compound  system  method  remark  calculated gap of the thin slab with its surface states (before the step) [eV]  highest occupied level of the slab (before the step, relative to vacuum) [eV]  lowest unoccupied level of the slab (before the step, relative to vacuum) [eV]  calculated gap of the thin slab with its surface states (at the transition state) [eV]  calculated gap of the thin slab with its surface states (after the step, with any gaseous product gone) [eV]  highest occupied level of the slab (after the step, with any gaseous product gone, relative to vacuum) [eV]
Si(111), with one H on each top Si atom  etch step (*Si)3Si• + CH3Cl(g) → (*Si)3SiCl + CH3(g) (the dangling bond taking Cl from CH3Cl), 1.15 nm² cell  HSE06-D3(BJ)//r2SCAN+rVV10  its k-points omit Γ, so the gap may be too wide  1.49  -5.30  -3.80  1.36  1.85  -5.50